{"compound": "CuGa2AsS2", "space_group": "I-4m2", "system": "Co on Cu's site", "method": "hybrid DFT (HSE06)", "(+/0) level relative to the valence band maximum [eV]": 1.01, "(+/0) level's depth below the conduction band minimum [eV]": 0.16}
{"compound": "rhombohedral NaBa3TaO6", "space_group": "R-3c", "system": "W_Ta", "method": "r2SCAN with HSE06 band edges", "E_ZPL (hole capture, initial charge 0) [eV]": 3.96, "structural relaxation energy after a defect of charge 0 captures a hole [eV]": 0.95, "mean energy of the phonons coupled to hole capture by a centre of charge 0 [meV]": 73, "lower bound on the Huang–Rhys factor S for hole capture in charge state 0": 13.0, "classical energy barrier for hole capture by multiphonon emission at charge 0 [eV]": 2.40, "luminescence peak if a centre of charge 0 captures a hole radiatively [eV]": 3.01}
{"compound": "Pd5Pt5Au2", "space_group": "P-1", "method": "DFT (r2SCAN)", "Vzz at the Au nucleus [×10²¹ V/m²]": -1.66, "EFG asymmetry parameter η at the Au site": 0.83, "abs(CQ) for Au [MHz]": 22.0, "maximum gold nuclear quadrupole resonance (NQR) frequency [MHz]": 12.2}
{"compound": "cubic MgCo2Ge", "space_group": "Fm-3m", "method": "DFT (r2SCAN)", "remark": "The state that began with all its spins parallel has moments of quite other sizes, and lies 49 meV per spin above this order in r2SCAN, which is far less than in the model. So its spins don't follow the model, and none of these values can be relied on", "ΘCW [K]": -782}
{"compound": "orthorhombic BaAl2Te4", "space_group": "Cccm", "system": "free carriers (electrons)", "method": "HSE06 with spin–orbit coupling", "maximum S²σ/τ at 900 K for abs(S) ≥ 100 μV/K [×10¹⁰ W/(m K² s)]": 11}
{"compound": "tetragonal Rb2AuF4", "space_group": "P4/mmm", "method": "DFT (r2SCAN)", "abs(CQ) for Au [MHz]": 300, "maximum gold nuclear quadrupole resonance (NQR) frequency [MHz]": 150}
{"compound": "monoclinic Ba2AlGe", "space_group": "P21/m", "method": "DFT (r2SCAN)", "volume [Å^3/atom]": 35.4}
{"compound": "tetragonal BaTiO3", "space_group": "P4mm", "system": "on the r2SCAN structure", "method": "evGW0", "calculated minimum vertical gap between the valence and conduction bands [eV]": 4.22, "measured": "smallest direct gap 3.05 eV (298 K, optical absorption)"}
{"compound": "orthorhombic Y2MgRu2", "space_group": "Immm", "method": "DFT (r2SCAN)", "Neel temperature [K]": 86}
{"compound": "orthorhombic V12IrGa3", "space_group": "Pmmm", "system": "193Ir Mössbauer spectrum", "method": "DFT (r2SCAN)", "Ir quadrupole splitting [mm/s]": 0.37, "Vzz at the Ir nucleus [×10²¹ V/m²]": 2.41, "EFG asymmetry parameter η at the Ir site": 0.19}
{"compound": "Y2PdAu", "space_group": "P4/mmm", "method": "DFT (r2SCAN)", "abs(CQ) for Pd [MHz]": 1.97, "maximum palladium nuclear quadrupole resonance (NQR) frequency [MHz]": 0.590}
{"compound": "rhombohedral TlDySe2", "space_group": "R-3m", "system": "Tl_i", "method": "hybrid DFT (HSE06)", "remark": "further charges may be stable; 4f levels left out", "(+/0) level relative to the valence band maximum [eV]": 0.99, "(+/0) level's depth below the conduction band minimum [eV]": 0.71, "(0/-) level relative to the valence band maximum [eV]": 1.24, "(0/-) level's depth below the conduction band minimum [eV]": 0.46}
{"compound": "tetragonal Fe6AlSi", "space_group": "P4/mmm", "method": "r2SCAN with spin–orbit coupling", "anisotropy constant K [MJ/m³]": 0.11, "anisotropy energy E_ani [meV per magnetic atom]": 0.011, "anisotropy field Ba [T]": 0.15, "κ (magnetic hardness)": 0.21, "BH_max limit [kJ/m³]": 198}
{"compound": "tetragonal Sc4FeCu3", "space_group": "P4/mmm", "method": "DFT (r2SCAN)", "Neel temperature [K]": 655, "T_ord (mean field) [K]": 1040, "ΘCW [K]": 994, "energy width of the spin-wave spectrum [meV]": 793}
{"compound": "AuGeAs", "space_group": "C2", "method": "DFT (r2SCAN)", "√⟨u_a²⟩ of As at 298 K [angstrom]": 0.093, "rms displacement of As along the b axis at 298 K [angstrom]": 0.073, "rms displacement of As along c at 298 K [angstrom]": 0.071}
{"compound": "TlFeOsO6", "space_group": "P312", "method": "r2SCAN+U", "abs(CQ) for Os [MHz]": 0.985, "maximum osmium nuclear quadrupole resonance (NQR) frequency [MHz]": 0.492}
{"compound": "monoclinic Bi5Ge2O12", "space_group": "C2/m", "method": "DFT (r2SCAN)", "bismuth 6s occupation number per atom": 1.7, "bismuth 6s band centre (filled states only, valence band top at zero) [eV]": -8.65, "bismuth 6p occupation number per atom": 1.3, "bismuth 6p band centre (filled states only, valence band top at zero) [eV]": -4.31, "germanium 4s occupation number per atom": 0.6, "germanium 4s band centre (filled states only, valence band top at zero) [eV]": -8.28}
{"compound": "trigonal SrBi2O6", "space_group": "P-31m", "system": "N_O", "method": "r2SCAN with HSE06 band edges", "unpaired electron number in the q = +1 state": 0.00}
{"compound": "Cd3ZnSe4", "space_group": "P-43m", "system": "interstitial Cd, in the growth that favours it most", "method": "r2SCAN+rVV10 with HSE06 band edges", "remark": "further charges may be stable", "energy of formation for net charge +2 with the electron chemical potential at the VBM [eV]": -1.12, "energy of formation for net charge +1 with the electron chemical potential at the VBM [eV]": 0.51}
{"compound": "RbVO3", "space_group": "Pbcm", "system": "at 300 K", "method": "DFT (r2SCAN)", "lattice component of thermal conductivity (κl) [W m⁻¹ K⁻¹]": 1.5, "phonon thermal conductivity of the isotopically pure crystal [W m⁻¹ K⁻¹]": 1.5, "lattice thermal conductivity κL for 100 nm grains [W m⁻¹ K⁻¹]": 1.4, "lattice heat diffusivity [mm²/s]": 0.80, "heat-capacity-weighted relative anharmonic linewidth (% of phonon frequency)": 5.0}
{"compound": "tetragonal YbPb", "space_group": "P4/mmm", "method": "DFT (r2SCAN)", "λe-ph": 0.26, "proportion of the total e-ph coupling strength λ carried by the three lowest-lying branches [%]": 67, "SC transition temperature (Tc) [K]": 0.00, "superconducting critical temperature Tc (anisotropic calculation) [K]": 0.00, "phonon-enhanced Sommerfeld coefficient [mJ/(K² mol of formula units)]": 3.9, "N(EF) for both spins [per eV per atom]": 0.65}
{"compound": "tetragonal MgBeSn2As4", "space_group": "I-4", "method": "r2SCAN+rVV10", "rms displacement of Mg along c at 298 K [angstrom]": 0.109, "root-mean-square displacement of magnesium perpendicular to the c axis at 298 K [angstrom]": 0.111, "rms displacement of Be along c at 298 K [angstrom]": 0.107, "root-mean-square displacement of beryllium perpendicular to the c axis at 298 K [angstrom]": 0.109, "rms displacement of Sn along c at 298 K [angstrom]": 0.093, "root-mean-square displacement of tin perpendicular to the c axis at 298 K [angstrom]": 0.098}
{"compound": "amorphous Sr0.7Y0.3O1.15 on Ge", "method": "DFT (r2SCAN)", "remark": "a learned potential made the glass; this method failed its lab check", "mass density of the insulator [g cm⁻³]": 4.418, "gate dielectric optical permittivity ε_opt": 3.392}
{"compound": "MgHf2Pt2", "space_group": "P4/mbm", "method": "DFT (r2SCAN)", "abs(CQ) for Hf [MHz]": 1507, "maximum hafnium nuclear quadrupole resonance (NQR) frequency [MHz]": 311, "Vzz at the Pt nucleus [×10²¹ V/m²]": 26.4, "EFG asymmetry parameter η at the Pt site": 0.41}